Calculated properties

Q: What does PBEsol give for Ta5Mo (space group C2/m)?
A: The average DOS within approximately ±0.4 eV of the Fermi level is 1.106 states/eV per atom.

Task: estimate the PBEsol result for the (110) surface of HfPd2In (space group P4/mmm) (7.1 Å film).
Answer: average DOS within approximately ±0.2 eV of the Fermi level 0.638 states/eV per atom